First-principles data

[r²SCAN+U] BaLa15Ni8O32 [P1]: volume = 13.7 Å³ per atom